Simulation summary

Nb2Se2STe, 2D slab, using the Mo2Se2STe cell parameters by DFT (PBEsol) → density of states within about 0.2 eV of the Fermi energy 0.854 states/eV per atom
rock salt lanthanum phosphide (Fm-3m, No. 225), using the LaSe cell parameters by PBE+D3 (remark: doubtful) → density of states within about 0.2 eV of the Fermi energy 0.103 states/eV per atom
Cu4SnN4 (P-43m, No. 215) by DFT (PBE) → density of states within about 0.2 eV of the Fermi energy 0.715 states/eV per atom
Co2NiSi6 (P-3m1, No. 164), under biaxial strain of -1% in the (0001) plane by DFT (PBE) → density of states within about 0.2 eV of the Fermi energy 0.215 states/eV per atom
SmFe2Pb2 (I4/mmm, No. 139) by DFT (PBEsol) → density of states within about 0.2 eV of the Fermi energy 2.436 states/eV per atom, spin polarisation of the electronic states near the Fermi level 71.73 %, largest atomic spin magnetic moment 5.468 μB
TaMoS4 (P-6m2, No. 187) by DFT-LDA → density of states within about 0.2 eV of the Fermi energy 0.392 states/eV per atom, isotropic shear modulus μ (Hill approximation) 42.01 GPa, Young's modulus E in the Hill approximation 104.5 GPa, C11 228.0 GPa, C12 68.17 GPa, C13 11.90 GPa
Ti2S3Se (P3m1) by DFT-LDA (remark: doubtful) → density of states within about 0.2 eV of the Fermi energy 0.344 states/eV per atom
cobalt aluminide (P3m1, No. 156) by DFT (PBEsol) → density of states within about 0.2 eV of the Fermi energy 0.897 states/eV per atom, average electron speed at the Fermi level 2.430 10⁵ m/s, spin polarisation of the electronic states near the Fermi level -42.53 %, largest atomic spin magnetic moment 1.215 μB, direction-averaged Drude plasma frequency 4.680 eV, intraband plasma frequency ω_p (E ∥ ab) 4.538 eV
MnFeCo3Ni3 (R-3m), +1.6% biaxial strain in the (0001) plane, other dimensions held by DFT (PBEsol) → density of states within about 0.2 eV of the Fermi energy 1.178 states/eV per atom, spin polarisation of the electronic states near the Fermi level -22.96 %, largest atomic spin magnetic moment 2.794 μB, average of the two in-plane principal stresses (tension taken as positive) 7.477 GPa
ScV2N2Br (P-6m2, No. 187), ε_[1-100] = +3%, uniaxial by PW91 → density of states within about 0.2 eV of the Fermi energy 0.808 states/eV per atom, strain-induced change in total energy 8.310 meV/atom, tension-positive uniaxial stress 6.605 GPa
SrTaTe3 (P63/mmc, No. 194) by DFT (PBE) → density of states within about 0.2 eV of the Fermi energy 0.431 states/eV per atom
Ga3As2Sb (P3m1, No. 156), using the In3As2Sb cell parameters by DFT (PBEsol) (remark: doubtful) → density of states within about 0.2 eV of the Fermi energy 0.070 states/eV per atom
WMn (Cmmm, No. 65) by DFT (PBE) → density of states within about 0.2 eV of the Fermi energy 0.772 states/eV per atom, average electron speed at the Fermi level 4.944 10⁵ m/s, spin polarisation of the electronic states near the Fermi level 35.42 %, largest atomic spin magnetic moment 1.664 μB
SbNbSe4, 2D slab by RPBE → density of states within about 0.2 eV of the Fermi energy 0.220 states/eV per atom
NbCrN (P4/nmm, No. 129) by DFT (PBEsol) → density of states within about 0.2 eV of the Fermi energy 0.391 states/eV per atom
PtCu3 (C2/m, No. 12) by MS2 → density of states within about 0.2 eV of the Fermi energy 0.365 states/eV per atom, average electron speed at the Fermi level 6.664 10⁵ m/s
Li2NaGa2 (I4/mmm, No. 139) by DFT (PBEsol) → density of states within about 0.2 eV of the Fermi energy 0.395 states/eV per atom
WP (P-6m2), +3% biaxial strain in the (0001) plane by DFT (PBEsol) → density of states within about 0.2 eV of the Fermi energy 0.465 states/eV per atom, average electron speed at the Fermi level 5.890 10⁵ m/s, strain-induced change in total energy 30.48 meV/atom, average of the two in-plane principal stresses (tension taken as positive) 10.97 GPa
titanium nitride, under biaxial strain of +3% in the (001) plane by optB86b-vdW → density of states within about 0.2 eV of the Fermi energy 0.453 states/eV per atom, average electron speed at the Fermi level 6.639 10⁵ m/s, strain-induced change in total energy 32.43 meV/atom, average of the two in-plane principal stresses (tension taken as positive) 17.20 GPa
Co2SSb2O (Pm, No. 6), under biaxial strain of -1.5% in the (010) plane by DFT (PBE) (remark: doubtful) → density of states within about 0.2 eV of the Fermi energy 0.215 states/eV per atom
Nb2CSi (Pmmn, No. 59), under 8 GPa pressure by DFT (PBE) → density of states within about 0.2 eV of the Fermi energy 0.575 states/eV per atom
hafnium carbide (Fm-3m, No. 225), using the TiC cell parameters by DFT (PBE) → density of states within about 0.2 eV of the Fermi energy 0.126 states/eV per atom, isotropic shear modulus μ (Hill approximation) 281.9 GPa, Young's modulus E in the Hill approximation 715.4 GPa, C11 1115 GPa, C12 215.8 GPa, C44 204.3 GPa; vs measured: unstrained HfC (NaCl type, Fm-3m): shear modulus 182 GPa (298 K, sample density 11.94 g/cm3, not fully dense); unstrained HfC (rock salt, Fm-3m): Young's modulus 424 GPa
MnNiAl (P63/mmc, No. 194), ε_[1-100] = -1%, uniaxial by DFT (PBE) → density of states within about 0.2 eV of the Fermi energy 0.654 states/eV per atom, spin polarisation of the electronic states near the Fermi level -44.36 %, largest atomic spin magnetic moment 2.973 μB, strain-induced change in total energy 0.928 meV/atom, tension-positive uniaxial stress -2.227 GPa
NbOsO4 (Cmmm, No. 65) by SCAN → density of states within about 0.2 eV of the Fermi energy 0.448 states/eV per atom
ReTaAs3 (Cm, No. 8) by r²SCAN+rVV10 → density of states within about 0.2 eV of the Fermi energy 0.326 states/eV per atom
Zr4AgCu (C2/m, No. 12), ε_[010] = +2.25%, uniaxial by DFT-LDA → density of states within about 0.2 eV of the Fermi energy 0.673 states/eV per atom
TaNbC2 (R-3m, No. 166), under 6 GPa pressure by DFT (PBEsol) → density of states within about 0.2 eV of the Fermi energy 0.330 states/eV per atom, average electron speed at the Fermi level 7.788 10⁵ m/s
FePtNi (P3m1), -2% biaxial strain in the (0001) plane by PW91 → density of states within about 0.2 eV of the Fermi energy 0.866 states/eV per atom, average electron speed at the Fermi level 3.980 10⁵ m/s, spin polarisation of the electronic states near the Fermi level -57.55 %, largest atomic spin magnetic moment 2.752 μB, strain-induced change in total energy 14.80 meV/atom, average of the two in-plane principal stresses (tension taken as positive) -9.274 GPa
Mn3Fe3Ge2 (R-3m, No. 166) by DFT (PBEsol) (remark: doubtful) → density of states within about 0.2 eV of the Fermi energy 0.677 states/eV per atom, spin polarisation of the electronic states near the Fermi level 58.26 %, largest atomic spin magnetic moment 2.487 μB
NbWMoS6 (Cm, No. 8), under biaxial strain of +1% in the (100) plane by GFN1-xTB (tight binding) → density of states within about 0.2 eV of the Fermi energy 0.645 states/eV per atom
Hf2Si3C3Sn2 (R3m, No. 160), using the Pb2Si3C3Sn2 cell parameters by DFT-LDA → density of states within about 0.2 eV of the Fermi energy 0.478 states/eV per atom
Pb2NbZrO6 (Fm-3m, No. 225), +1.5% [110] uniaxial strain, lateral dimensions fixed by DFT (PBE) → density of states within about 0.2 eV of the Fermi energy 0.391 states/eV per atom, strain-induced change in total energy 1.840 meV/atom, tension-positive uniaxial stress 2.656 GPa